Calculations on a Ga atom (neighbours O at 1.86, 1.87, 1.87 and 1.88 Å; nearest metal Ga at 2.84 Å; 4.26 Å from the defect) at an O vacancy (charge +1; the missing O was bonded to 2 Ga and 2 Zn; nearest metals Zn at 1.9 Å, Ga at 2.0 Å, Ga at 2.5 Å, Zn at 2.6 Å and Zn at 3.1 Å) in amorphous Ga-Zn-O with Ga:Zn = 1:1 with LAK on r2SCAN geometries (remark: not checked against measurements; a learned potential made the glass; the isotropic part lacks core polarization; this form is never the stable one in HSE06) yield an isotropic ⁶⁹Ga hyperfine coupling of 74.3 MHz, a principal ⁶⁹Ga hyperfine value (smallest in size) of 70.5 MHz, a principal ⁶⁹Ga hyperfine value (middle in size) of 70.8 MHz and a principal ⁶⁹Ga hyperfine value (largest in size) of 81.6 MHz.
With HISS + transition-state theory with a kT/h prefactor, we obtain for an N3≡Al• dangling bond near the Si3N4/polar Al0.25Ga0.75N interfaces (0.7 Å into the Al0.25Ga0.75N from interface 1, the metal face, (0001), of Al0.25Ga0.75N against Si3N4, total charge +1, reaction: Al-H + H on an anion → bare Al + H2) (remark: one path at one site in one model; not checked against measurements) a log10 of the zero-point-corrected forward rate per second (at 125 °C) of -0.1, a log10 of the zero-point-corrected forward rate per second (at 400 °C) of 5.4, a log10 of the zero-point-corrected reverse rate per second (at 125 °C) of 10.9 and a log10 of the zero-point-corrected reverse rate per second (at 400 °C) of 11.9.
With ωB97M(2)//PBE0-D3(BJ), we obtain for the gas-phase reaction Se(NCO)2 → Se(NCO) + NCO (remark: not checked against measurements) a bond dissociation enthalpy at 298 K of 257.1 kJ/mol.
With rev-vdW-DF2//r2SCAN+rVV10, we obtain for H2 adsorbed on a full inhibitor layer of acetic acid (bound by AcOH → C2H3O2* + ½ H2; 6.7 per nm²) on bare Cu(111) (1.48 nm² cell) (remark: r2SCAN+rVV10 missed its lab check on layers' densities and losses) a molecular adsorption energy (negative if bound) of -0.01 eV.
With r2SCAN+rVV10//rev-vdW-DF2, we obtain for dissociation of adsorbed CH2CNCH2 into CH2CNCH* and H* on Al-terminated RuAl(100) (remark: not checked against measurements) a reaction energy (each species adsorbed separately) of 1.20 eV.
Calculations on gaseous SiCl2(PMe3) (name: dichloro(trimethylphosphine)silicon) with binary-encounter-Bethe (BEB) theory on Hartree-Fock orbitals with an ωB97M-V threshold (remark: not checked against measurements) yield a total electron-impact ionization cross section at 50 eV of 20.8 Å², a total electron-impact ionization cross section at 70 eV of 21.6 Å², a total electron-impact ionization cross section at 100 eV of 20.5 Å², a total electron-impact ionization cross section at 200 eV of 15.7 Å², a total electron-impact ionization cross section at 500 eV of 8.96 Å² and a total electron-impact ionization cross section at 1000 eV of 5.36 Å².
Calculations on a van der Waals stack of 3 InSe monolayers in AbbA-BccB-CaaC registry (stacking order: bottom → top, anions: uppercase, doping: symmetric dual gate, carrier temperature: 300 K, geometry: fixed) with LDA (remark: not checked against measurements) yield a share of the carriers on layer 1 from the bottom with 0.3×10¹³ holes per cm² of 0.26, a share of the carriers on layer 2 from the bottom with 0.3×10¹³ holes per cm² of 0.48, a share of the carriers on layer 3 from the bottom with 0.3×10¹³ holes per cm² of 0.27, a share of the carriers on layer 1 from the bottom with 0.3×10¹³ electrons per cm² of 0.30, a share of the carriers on layer 2 from the bottom with 0.3×10¹³ electrons per cm² of 0.35 and a share of the carriers on layer 3 from the bottom with 0.3×10¹³ electrons per cm² of 0.34.
With ωB97X-D3(BJ), we obtain for gaseous Ir(acac)⁺ (doublet, cation of: (acetylacetonato)iridium) a Hirshfeld charge on the Ir atom of 0.68 e, a Hirshfeld charge on the acetylacetonato ligand of 0.32 e, a Hirshfeld spin population on the Ir atom of 0.99 and a Hirshfeld spin population on the acetylacetonato ligand of 0.01.
With r2SCAN+rVV10, we obtain for HfO2 (amorphous, initially bare) after 2-for-1 substitution of F for O at 10.0 O sites per square nanometer (simulation cell with a 1.20 nm² cross-section parallel to the surface) (remark: a rebuilt layer, which a real surface needn't reach; one patch of a glass that a learned potential made; the slab may be too thin) a mean Bader charge before the modification (surface Hf bonded to 1 F of the added atoms) of 2.70 e, a mean Bader charge after the modification (surface Hf bonded to 1 F of the added atoms) of 2.74 e, a mean length of the intact back bonds to O before the modification (surface Hf bonded to 1 F of the added atoms) of 2.160 Å and a mean length of the intact back bonds to O after the modification (surface Hf bonded to 1 F of the added atoms) of 2.149 Å.
With r2SCAN molecular dynamics, we obtain for the recoil ejection of Cl from the surface of α-cristobalite SiO2(101) with 4.9 single silanols per nm², then modified (added HCl: 0.6 per nm²) (single trajectory, Cl bonded to 1 surface Si atom and 1.59 Å lower than the highest atom, given 6.793 eV of kinetic energy along the outward normal, 1.63 nm² supercell, T = 0 K) a force pulling the Cl back (at 101.79 fs) of 0.30 eV/Å.
With r2SCAN with HSE06 band edges, we obtain for substitutional Ti on the Al site in zinc-blende aluminum monophosphide (best-case growth conditions for incorporation, μ_Ti = -1.31 eV and μ_Al = -0.16 eV with the elemental standard states as zero) (remark: not checked against measurements) a formation energy with Fermi level at valence band top (charge +1) of 0.71 eV, a formation energy with Fermi level at valence band top (charge 0) of 2.03 eV, a formation energy with Fermi level at valence band top (charge -1) of 4.22 eV and a formation energy with Fermi level in mid gap of 1.85 eV.
With LDA, we obtain for the polar Pca2₁ phase of HfO2 with 3.12 cat.% Pb and compensating vacancies on 1.56% of O sites (zero stress, single Hf31PbO63 SQS, single domain, axis 1 ∥ long axis, axis 3 ∥ P (fluorite reference)) (remark: not checked against measurements) a piezoelectric constant d33 of -2.4 pm/V, a piezoelectric constant d31 of -1.5 pm/V, a piezoelectric constant d32 of -2.5 pm/V, a piezoelectric constant d15 of -1.6 pm/V, a piezoelectric constant d24 of 7.4 pm/V and a piezoelectric constant d33,f of a clamped film (along c) of -3.74 pm/V.
Calculations on a Ga atom (bonded to 4 O; 2.93 Å from the defect) at interstitial H (charge -1; as a hydroxyl; nearest metals Ga at 2.4 Å, Ga at 2.5 Å, Ga at 2.9 Å, In at 3.1 Å and Ga at 3.3 Å) in amorphous In-Ga-Zn oxide (In:Ga:Zn = 1:4:1) with r2SCAN (remark: not checked against measurements; a learned potential made the glass; metals trap two of the electrons, and in HSE06 such forms are almost never as stable as charge +1; without the cell's charged background, about 0.2 eV higher per unit of positive charge; with the core hole its sign may differ) yield an initial-state Ga 1s binding-energy shift (relative to its element's mean in the defect-free film) of 0.26 eV and an initial-state Ga 1s binding-energy shift (relative to the same atom without the defect) of 0.05 eV.
Calculations on H loss from C2H5Cl⁺ to give CH3CHCl⁺ in the gas phase (parent molecule: chloroethane) with ωB97M-V//ωB97X-D3(BJ) (remark: not checked against measurements) yield a dissociation energy at 0 K of 1.04 eV.
Calculations on an O atom (bonded to 3 In and 1 Ga; 3.33 Å from the defect) at an O vacancy (charge +2; the missing O was bonded to 2 In and 1 Zn; nearest metals In at 2.1 Å, In at 2.4 Å, Zn at 2.7 Å, Ga at 3.1 Å and Zn at 3.4 Å) in amorphous In-Ga-Zn oxide (In:Ga:Zn = 2:1:2) with r2SCAN (remark: such values missed their lab check; a learned potential made the glass) yield a quadrupole coupling C_Q of ¹⁷O of -1.33 MHz and a field-gradient asymmetry η of 0.51.
With r2SCAN+rVV10, we obtain for SiMe3(NHSiMe3) adsorbed on Ge(100)-(2×1), with one Cl on each dimer atom (adsorbed without dissociation, 0.78/nm²) (remark: not checked against measurements) an adsorption energy (negative if bound) of -0.49 eV.
Calculations on a surface Mo atom (bonded to O and 10 Mo, and to S of the adsorbate; 1.1 Å below the adsorbate-free surface's top heavy atom) beside intact adsorbed H2S on half-monolayer (2×1) phase of O in triply coordinated sites on Mo(110) (at a coverage of 0.89/nm²) with r2SCAN+rVV10 (remark: at best metastable, as a reacted form is lower) yield a bond length Mo-O of 2.11 Å, a shortest bond length Mo-Mo of 2.60 Å, a longest bond length Mo-Mo of 3.23 Å and a bond length Mo-S (to the adsorbate) of 2.63 Å.
Calculations on the etch step (*Ge)(*GeH)(*Si)Si(OH) + H2O(g) + H2O(g) → (*Ge)(*GeH)Si(OH)2 + *SiH + H2O(g) (H2O breaking the Si-Si back bond, with a second H2O as the proton's relay) on H-terminated Si0.5Ge0.5(100)-(2×1) with one H per dimer atom (scission of the 2.36 Å bond at the Si center initially coordinated by one O (1.66 Å), one Si (2.36 Å) and two Ge (2.41, 2.47 Å), 1.22 nm² cell) with transition-state theory on r2SCAN+rVV10 (remark: this method missed its lab check on barriers; one random arrangement of the alloy) yield a log10 of the rate constant of crossing the barrier in s⁻¹ (from the adsorbed state, 25 °C) of -13.0, a log10 of the rate constant of crossing the barrier in s⁻¹ (from the adsorbed state, 250 °C) of -2.9 and a log10 of the rate constant of crossing the barrier in s⁻¹ (from the adsorbed state, 600 °C) of 2.5.
Calculations on substitutional O on the C site complexed with a vacancy on the C sublattice in B1 tantalum(IV) carbide (lowest-energy structure on the migration pathway) with RPBE (remark: not checked against measurements) yield a lowest principal value of the elastic dipole (positive if it expands the crystal) of -0.8 eV, a middle principal value of the elastic dipole (positive if it expands the crystal) of 0.2 eV and a highest principal value of the elastic dipole (positive if it expands the crystal) of 0.6 eV.
Calculations on the N–vacancy complex in cobalt metal (Fm-3m) (1 bar N2 atmosphere, ferromagnetic host with equilibrium vacancy content, ignoring any compound formation) with r2SCAN on rescaled RPBE geometries (remark: not checked against measurements; this functional tends to overestimate metals' moments) yield a log10 of the solubility in N atoms per host atom (100 °C) of -33.9, a log10 of the solubility in N atoms per host atom (400 °C) of -20.4 and a log10 of the solubility in N atoms per host atom (800 °C) of -14.1.
Calculations on the chlorine-on-oxygen substitutional defect in InGaZnO4 (amorphous) (on the oxygen site formerly bound to zinc at 1.97 Å, gallium at 2.01 Å and indium at 2.11 and 2.54 Å) with r2SCAN (remark: a learned potential made the glass; not checked against measurements; one site in one model) yield a reaction energy of filling the O vacancy (negative if favourable) (from ½Cl2, charge 0 when empty and +1 when filled, Fermi level at the conduction band minimum) of -2.33 eV and a reaction energy of filling the O vacancy (negative if favourable) (from ½Cl2, charge +2 when empty and +1 when filled, Fermi level at the conduction band minimum) of -2.31 eV.
With transition-state theory on ωB97M-V//r2SCAN+rVV10, we obtain for the reaction [C2H3O2]* + Ru(tmm)(CO)3 → [C2H3O2]Ru(tmm)(CO)2* + CO (Ru(tmm)(CO)3 = tricarbonyl(trimethylenemethane)ruthenium) at a full inhibitor layer of acetic acid (bound by AcOH + OH* → C2H3O2* + H2O; 5.4 per nm²) on amorphous Al2O3 with 7.2 OH per 100 Å² of surface (1.11 nm² surface unit cell, gas-phase pressure of 10 Pa) (remark: not checked against measurements; an unconfirmed saddle; one patch of a glass that a learned potential made; the reference layer relaxed to a lower form; the slab has a lower form; with estimated vibrations) a log10 of the net rate per site in s⁻¹, ignoring competing reactions (150 °C) of -13.7, a log10 of the net rate per site in s⁻¹, ignoring competing reactions (250 °C) of -11.4 and a log10 of the net rate per site in s⁻¹, ignoring competing reactions (350 °C) of -9.8.
Calculations on the gas-phase dissociation GaMe(PH3) → Ga(PH3) + CH3 with ωB97M-V//ωB97X-D3(BJ) (remark: not checked against measurements) yield a bond dissociation energy at 0 K of 2.63 eV.
With r2SCAN, we obtain for CdTe (F-43m) (in tension along [100], other stresses relaxed) a transverse strain (perpendicular to the load and to [010], at 1% tensile strain) of -0.4 %, a transverse strain (perpendicular to the load and to [010], at 2.5% tensile strain) of -1.0 %, a transverse strain (perpendicular to the load and to [010], at 5% tensile strain) of -1.9 %, a transverse strain (perpendicular to the load and to [010], at 7.5% tensile strain) of -2.8 %, a transverse strain (perpendicular to the load and to [010], at 10% tensile strain) of -3.7 % and a transverse strain (perpendicular to the load and to [010], at 12.5% tensile strain) of -4.5 %.